compound, symmetry, case, functional, remark, result
BAs (F-43m) with Si on 6.25% of the B sites (2.3×10²¹ cm⁻³), -, "periodic array of neutral dopants, at the undoped r2SCAN lattice, no spin-orbit coupling", r2SCAN, the same calculation in HSE06 missed its lab check, rigid-band electron optical effective mass of the undoped host at equal carrier density 0.404 m₀; bare plasma energy for the same number of electrons in the rigid bands of the undoped host 2.79 eV
cyclo[CH2CH2CH2CH2CH2] adsorbed on Pt(111), -, -, rev-vdW-DF2, -, maximum C–C bond distance in the adsorbate 1.55 Å
unmodified copper (100), -, "ordered monolayer of the phosphonic acid C6H2F5O3P (R-PO(OH)2 → RPO3H* + ½ H2, R = pentafluorophenyl), 2.63 molecules per nm², 1 per cell", rev-vdW-DF2, this kind of calculation missed its lab check, "monolayer height, measured from the uncoated surface's highest atom to the molecules' highest atom with H omitted 8.3 Å"
reaction Al(CH3)3* → Al(CH3)2* + CH3* on Al-terminated RuAl(100) precovered with 2.5 acac per nm², -, "1.61 nm² cell, acac: acetylacetonate", optB88-vdW//rev-vdW-DF2, this method puts whole depositions too far uphill, reaction energy at infinite separation of the adsorbed species 0.27 eV
amorphous indium-gallium oxide (2:1 In:Ga), -, "O atom (neighbours Ga at 1.84 Å (which has 5 O), In at 2.10 Å (5 O), In at 2.52 Å (7 O), In at 2.57 Å (6 O)), defect-free, quenched sample 4, 1 eV broadening, energy scale calibrated to ZnO's measured peak", r2SCAN with a full core hole, such values missed their lab check; a learned potential made the glass, "leading-edge position of the O K-edge XAS at σ_abs = 0.25 Mb 531.42 eV; normalized first moment of the O K-edge XAS spectrum over 528–548 eV 538.48 eV; 1st peak energy in O K-XANES (of 3 peaks) 532.9 eV; E_peak (O K-edge XAS, 2nd of 3 peaks) 537.5 eV; energy of the 3rd of 3 absorption maxima at the oxygen K edge 541.6 eV"
*(CH3)2NNH2 → *CH3N(CH2)NH2 + *H on Mo(110) predosed with iodine to 5.3 atoms nm⁻², -, 1.12 nm² cell, harmonic transition-state theory on r2SCAN+rVV10//rev-vdW-DF2, "the same calculation in rev-vdW-DF2 missed its lab check on clean surfaces' barriers; the barrier may be too high, as the path starts above the reactants' lowest state; may be too fast, as any rise to the separated fragments isn't counted", log10 of the forward rate constant in s⁻¹ at 200 °C 3.2; log10 of the forward rate constant in s⁻¹ at 300 °C 4.7; log10 of the forward rate constant in s⁻¹ at 400 °C 5.8
a shorted capacitor of polar (Pca21) Hf0.5Zr0.5O2 (001) between Mo(110) electrodes, -, "8 cation planes thick, ordered alloy, bcc Mo strained to fit the film, abrupt single-domain model, polarization counted from cubic fluorite, polarized from bottom to top, with one O moved from the film's outermost layer into the electrode at the top interface, one per 79 Å², neutral cell", LDA on r2SCAN+rVV10 geometries, the same calculation in r2SCAN+rVV10 missed its lab check, O transfer energy from the film into the electrode 1.94 eV
Ge vacancy near the interface of pseudomorphic Si on Si0.75Ge0.25(001), -, "2.1 Å into the Si0.75Ge0.25 from interface 1, at a site bonded to 4 Si", HSE06, one site in one model; a nearby site is lower; a lower state of another sort isn't counted; this method missed its lab check, "energy of the 0/-1 charge transition level above the valence-band maximum of silicon 0.63 eV; depth of the (0/-1) transition level below the Si conduction band edge 0.35 eV; E(-1/-2) − EV, with EV of Si0.75Ge0.25 0.63 eV; energy from the -1/-2 defect transition level up to the Si0.75Ge0.25 CBM 0.38 eV; energy of the -1/-2 charge transition level above the valence-band maximum of silicon 0.80 eV; depth of the (-1/-2) transition level below the Si conduction band edge 0.18 eV"
amorphous In-Ga oxide (In:Ga = 3:1), -, "O atom (of a hydroxyl; neighbours Ga at 2.11 Å (which has 6 O), In at 2.27 Å (6 O), In at 2.57 Å (6 O); H at 0.974 Å; 0.97 Å from the defect) at interstitial H (charge +1; as a hydroxyl; nearest metals Ga at 2.4 Å, In at 2.6 Å, In at 2.7 Å, In at 2.8 Å and In at 3.1 Å)", LAK with a full core hole on r2SCAN geometries, such values missed their lab check; a learned potential made the glass, "ΔE_onset (O K-edge XAS, relative to the same atom without the defect) 1.81 eV; ΔE_centroid (O K-edge XAS, relative to the same atom without the defect) 0.79 eV"
β-Si3N4(0001) with 6.0 NH2 and 6.0 NH per nm², -, "band of the antisymmetric Si-N stretch of N bonded to Hf and two Si (one mode per cell) at the reacting site after the step N-HfCl3* + N2H4 → N-HfCl2(NHNH2)* + HCl (earlier: HfCl4 binds at N-H and loses Cl as HCl), 1.5 nm² cell", r2SCAN+rVV10, the product may have lower forms, ⟨d⟩ of the stretching bonds 1.699 Å; Cartesian force constant of the bonded pair projected onto the bond axis 19.9 eV/Å²; assigned motion's contribution to the vibrational band 66 %
indium phosphide (InP), "F-43m, cubic", "ordered B-for-In substitution (1 per 8 In sites), neutral In7BP8 cell of symmetry F-43m, in tension along [111], other stresses relaxed", r2SCAN, the structure may change to another form before the highest stress, elastic strain energy per atom under a tensile strain of 20.3% 182.2 meV atom⁻¹; elastic strain energy per atom under a tensile strain of 21.4% 198.4 meV atom⁻¹; elastic strain energy per atom under a tensile strain of 22.8% 220.6 meV atom⁻¹; elastic strain energy per atom under a tensile strain of 25.3% 257.4 meV atom⁻¹
intermediate of the gas-phase ligand swap TaI5 + Al(N(CH3)2)3 → Ta(N(CH3)2)I4 + Al(N(CH3)2)2I, -, "singlet, with both the old and the new bonds", ωB97X-D3(BJ), -, molar entropy at 298 K and 1 bar referenced to the isolated reactants -206.0 J/(mol K); overall charge on the first reactant's atoms by Hirshfeld (stockholder) partitioning 0.12 e
"a single Co adatom on TiN(111), with a full layer of NH in the places of the next N", -, -, r2SCAN+rVV10, "the adatom is metastable, as it's lower once it enters or rearranges the surface; it has partly or wholly broken a bond of the surface; an idealized termination", "shortest adatom–H bond length at the global-minimum site 1.59 Å; adsorption height at the most stable site, measured from the clean surface's topmost atom -0.04 Å; Bader charge at the most stable site 0.84 e; absolute value of the Hirshfeld-projected spin moment on the adatom, most stable site 2.10 Bohr magnetons"
SiO2 on Si(001) with in-plane εxx = εyy = +1.5% (tensile), -, Si atom (bonded to 4 Si at 2.36 to 2.63 Å; 2.1 Å from the defect's centre; 3.4 Å into the Si from the interface) at a Si vacancy (charge -1; spin moment 1 μB; 2.1 Å into the Si from the interface) in a stack, PBEsol ΔSCF on HSE06 geometries, atoms' shifts narrowly missed their lab check; one small model of the interface; atoms move off their sites; the frozen core made Si's shifts 12% too large in test molecules, ΔEB^initial(Si 2p) vs. the same atom without the defect -0.69 eV; core-hole screening contribution to the Si 2p shift with respect to the same atom in the absence of the defect -0.09 eV
amorphous indium-zinc oxide (2:1 In:Zn), -, "Zn atom (bonded to 4 O; 3.53 Å from the defect) at interstitial H (charge -1; as a hydroxyl; nearest metals Zn at 2.4 Å, Zn at 2.6 Å, In at 2.7 Å, In at 2.8 Å and In at 2.8 Å)", r2SCAN, "not checked against measurements; a learned potential made the glass; it may ionize in a larger cell; metals trap two of the electrons, and in HSE06 such forms are almost never as stable as charge +1; without the cell's charged background, about 0.2 eV higher per unit of positive charge; with the core hole its sign may differ", "ΔEB(Zn 1s, initial state) with respect to the pristine-film Zn average -0.19 eV; ΔEB(Zn 1s, initial state) with respect to the same site in the defect-free cell 0.11 eV"
polar orthorhombic (Pca21) HfO2 with N on 3.12% of the anion sites and compensating vacancies on 1.56% of the O sites, -, "(111) film at 0% biaxial strain, Hf32O61N2 cell, uniform polarization reversal through the tetragonal structure", HSE06 on r2SCAN+rVV10 geometries, not checked against measurements, ferroelectric switching barrier 67.7 meV per formula unit
Co(0001) (clean surface), -, "W atom (bonded to 6 F, and to Co of the surface) of intact adsorbed WF6, coverage 1.19 per nm²", RPBE ΔSCF on r2SCAN+rVV10 geometries, "its lab check passed, but had no case like this; partly dissociated, with a bond stretched by over 18%; its calibration, in a metal, may not carry over; about the mean of a spin-split line; less sure for a transition metal in a compound", "W 4f7/2 BE (vs. EF, one-point calibration to experiment) 33.90 eV"
reaction Ru(dmpd)2* → Ru(CH3C(CH)CHC(CH2)CH3)(dmpd)* + H* on Ru(0001) precovered with 5.0 H per nm², -, "1.59 nm² cell, dmpd: 2,4-dimethylpentadienyl", RPBE//rev-vdW-DF2, the search may have missed a lower arrangement of the layer, "change in transition-state energy from the clean surface, with both energies relative to the gas 0.18 eV"
polar orthorhombic hafnium oxide, "Pca21, orthorhombic", "strontium substitutional on hafnium, charge -1, spin 1/2, about C1 symmetry, nucleus: Hf with 7 O at 2.02 to 2.27 Å, 4.0 Å from the atom with the most spin", PBEsol on HSE06 geometries, this charge is never the stable one; the electron may be partly the host's own, ∫(ρ↑ − ρ↓) dV over the atom's Voronoi cell 0.009 electrons
2H-aluminum nitride, -, "boron-hydrogen pair (B_Al–H_i), charge 0, spin 1/2, about Cs symmetry, nucleus: Al with 4 N at 1.89 to 1.96 Å, 3.28 Å from the atom with the most spin", r2SCAN on HSE06 geometries, this charge is never the stable one; the isotropic part lacks core polarization, isotropic ²⁷Al HFCC 72.7 MHz; ²⁷Al anisotropic hyperfine constant b (A∥ = a + 2b) 3.30 MHz
zincite (zinc oxide), -, "palladium substitutional on zinc, charge +1, 3 unpaired electrons, no free-carrier scattering, 1e20 defects/cm³, averaged over directions", PBEsol (partly with r2SCAN force constants) + T-matrix and Boltzmann transport, the same calculation in r2SCAN missed its lab check on dopants that give free carriers; the defect's scattering is probably a little low; leaves out scattering by the defect's spin or reorientation, κph at 300 K for a 20 nm phonon-boundary scattering length 8.61 W/m·K; κph at 300 K for a 100 nm phonon-boundary scattering length 15.0 W/m·K; κph at 300 K for a 1000 nm phonon-boundary scattering length 22.3 W/m·K
second transition state in the aqueous cleavage of the Si-H bond of SiH(SiH3)(OH)-H (a cluster model of silicon) by water, -, "3 further explicit waters, in pure water, associative path; at this point: Si-H breaks and H transfer", B3LYP-D4/C-PCM, -, silicon–hydrogen separation along the bond to the leaving group 1.736 Å; imaginary frequency magnitude 984 1/cm
elementary step cyclo[C(CH2CH3)CH2CH2CH2CH2]* → cyclo[C(CH2CH3)CH2CH2CH2CH]* + H* on the Rh(100) surface, -, -, RPBE//rev-vdW-DF2, -, activation energy (Ea) relative to the adsorbed reactant state 0.10 eV
β-Ga2O3, C2/m, "Zn on Ga's site next to a vacancy of O, charge +1, on the O site with 3 Ga at 1.84 to 1.94 Å and the Ga site with 4 O at 1.84 to 1.87 Å", r2SCAN, -, atoms-in-molecules (AIM) charge of one oxygen atom 2.1 Å from the defect's center -1.28 e; atoms-in-molecules (AIM) charge of one oxygen atom 2.2 Å from the defect's center -1.28 e; atoms-in-molecules (AIM) charge of one oxygen atom 2.4 Å from the defect's center -1.28 e; average net Bader charge of 2 gallium atoms at a distance of 3.0 Å from the defect centre 1.94 e; average net Bader charge of 2 oxygen atoms at a distance of 3.1 Å from the defect centre -1.29 e; atoms-in-molecules (AIM) charge of one oxygen atom 3.3 Å from the defect's center -1.29 e